Q: What does r2SCAN meta-GGA give for In₅Pt₂Zr₄ (P2/m)?
A: The Zr 4d electron count per atom (filled states) is 3.0, the mean energy of the filled zirconium 4d states measured from the Fermi level is -2.40 eV, the Pt 5d electron count per atom (filled states) is 8.8, the mean energy of the filled platinum 5d states measured from the Fermi level is -4.29 eV, the In 5s electron count per atom (filled states) is 1.1 and the mean energy of the filled indium 5s states measured from the Fermi level is -6.02 eV.

Q: What does r2SCAN meta-GGA give for Zn₃Ca₂ (Cmcm)?
A: The bare conduction-electron plasma energy E_p is 4.91 eV, the smallest principal Drude plasma energy ħω_p is 3.96 eV, the ħω of the lowest plasmon is 10.83 eV, the LSPR quality factor −ε′/ε″ (λ = 633 nm) is 1.8, the total solar absorptance of an opaque surface is 24 % and the visible light transmittance of a 10 nm film is 45 %.

Task: estimate the r2SCAN+rVV10 result for C6H5Cu2N5 (P21/c).
Answer: shortest N–H distance 1.01 angstrom, shortest C–H distance 1.08 angstrom, shortest C–N distance 1.17 angstrom and shortest Cu–N distance 1.90 angstrom

Task: estimate the r2SCAN+rVV10 result for Bi₂AuTe (R3̄m).
Answer: density of states at the Fermi level with spin-orbit coupling 0.55 per eV per atom

Q: What does r2SCAN meta-GGA give for FeMnTiHf (F4̄3m)?
A: The dip position in the reflection spectrum is 440 nm and the dip reflectivity R_dip is 42 %.

Task: estimate the r2SCAN shifted to the HSE06 gap with spin–orbit coupling result for Al₂BiLaO₆ (Imm2).
Answer: n_a(589 nm) 2.27, refractive index along the b axis at 589 nm 2.27 and RI at 589 nm (along c) 2.22

Task: estimate the r2SCAN with spin–orbit coupling result for Rb₂Se₂ (P6̄2m).
Answer: spin-orbit-induced spin splitting in the valence band 0.00 meV and spin-splitting energy ΔE (CB) 0.00 meV

Q: What does r2SCAN meta-GGA give for GaZn₃Ni₁₂ (P4/mmm)?
A: The heat of formation is -0.15 eV per atom.

Q: What does r2SCAN+U shifted to the HSE06 gap give for WMg₂Na₃O₆ (C2/m)?
A: The calculated blueshift of the absorption onset from the bandgap is 0.02 eV, the optical absorption edge at 10 μm⁻¹ (direct transitions only) is 4.43 eV, the direct optical absorption coefficient α at λ = 589 nm is 2.6 per μm and the η_max of an ideal 0.5 μm thick solar cell (direct transitions only) is 14.1 %.

Task: estimate the r2SCAN meta-GGA result for ScHf3Fe4 (R-3m).
Answer: interband contribution to ε_2 at 0.5 eV 1.3, interband contribution to ε_2 at 0.75 eV 1.2, interband contribution to ε_2 at 1 eV 7.6, interband contribution to ε_2 at 1.25 eV 18, interband contribution to ε_2 at 1.5 eV 21 and interband contribution to ε_2 at 2 eV 26

Q: What does r2SCAN meta-GGA give for Ir₃NiZr₂Si₄ (P4̄m2)?
A: The density of states at the Fermi level with spin-orbit coupling is 0.47 per eV per atom and the cohesion energy calculated with SO coupling is 6.28 eV per atom.

Q: What does r2SCAN meta-GGA give for AlPtLi₂ (F4̄3m)?
A: The interband contribution to ε_2 at 0.5 eV is 17, the interband contribution to ε_2 at 0.75 eV is 22, the interband contribution to ε_2 at 1 eV is 39, the interband contribution to ε_2 at 1.25 eV is 23, the interband contribution to ε_2 at 1.5 eV is 15 and the interband contribution to ε_2 at 2 eV is 5.6.

Q: What does r2SCAN+rVV10 give for Cs₆H₅F (C2/m)?
A: The mean atomic volume is 30.0 A^3/atom.

Q: What does r2SCAN meta-GGA give for NiPd2Pt2 (R-3m)?
A: The mean atomic volume is 14.4 A^3/atom.

Q: What does r2SCAN meta-GGA give for PdCuP₂O₇ (C2)?
A: The energy above the ground-state hull is 37 meV per atom, the E_coh is 4.85 eV per atom and the density is 4.33 g/cm3.

Q: What does HSE06 hybrid DFT give for MgAg₂Rb₂Cl₆ (R3̄m)?
A: The calculated E_gap is 4.08 eV.

Task: estimate the r2SCAN meta-GGA result for NbH (Cccm).
Answer: interband contribution to ε_2 at 0.5 eV 30, interband contribution to ε_2 at 0.75 eV 31, interband contribution to ε_2 at 1 eV 31, interband contribution to ε_2 at 1.25 eV 28, interband contribution to ε_2 at 1.5 eV 24 and interband contribution to ε_2 at 2 eV 21

Task: estimate the r2SCAN meta-GGA result for CsAlSe₂O₈ (C2/m).
Answer: electron effective mass m_n* (density of states) 0.63 m₀, effective conduction band density of states (300 K) 1.3e+19 cm⁻³, CB1–CB2 separation 0.89 eV, hole effective mass m_p* 3.6 m₀, hole DOS mass m_dh 6.9 m₀ and effective valence band density of states (300 K) 4.5e+20 cm⁻³

Task: estimate the r2SCAN+rVV10 result for C₁₄H₁₈Cl₄ (P2₁/c).
Answer: mean atomic volume 10.0 A^3/atom

Q: What does r2SCAN meta-GGA give for Ga₂NiMn (P4/mmm)?
A: The ⟨q_Bader⟩(Mn) is 0.30 e, the ⟨q_Bader⟩(Ni) is -0.35 e and the ⟨q_Bader⟩(Ga) is 0.03 e.

Q: What does r2SCAN+U give for CuCo₂P₂O₈ (P1̄)?
A: The band-gap shift per unit pressure is 6.2 meV/GPa, the calculated volume deformation potential of the band gap a_V is -0.56 eV, the calculated volume deformation potential of the minimum direct band gap is -0.56 eV, the logarithmic derivative of the magnetic moment with respect to volume is 0.05 and the bulk modulus (K) is 90.3 GPa.

Q: What does r2SCAN meta-GGA give for rhombohedral Fe₁₇Y₂N₃?
A: The logarithmic derivative of the magnetic moment with respect to volume is 0.65 and the bulk modulus (K) is 152 GPa.

Task: estimate the r2SCAN+U+rVV10 result for MoNaKBr₆ (P3̄1c).
Answer: principal component of the electric field gradient at the potassium site -0.156 ×10²¹ V/m², quadrupole asymmetry parameter for potassium 0.00, absolute value of the nuclear quadrupole coupling constant of potassium 0.228 MHz, maximum potassium nuclear quadrupole resonance (NQR) frequency 0.114 MHz, principal component of the electric field gradient at the sodium site 0.24 ×10²¹ V/m² and quadrupole asymmetry parameter for sodium 0.00

Task: estimate the r2SCAN+rVV10 result for C₁₅H₁₂N₄O₂ (P1̄).
Answer: ⟨q_Bader⟩(C) 0.32 e, ⟨q_Bader⟩(H) 0.25 e, ⟨q_Bader⟩(O) -1.27 e and ⟨q_Bader⟩(N) -1.32 e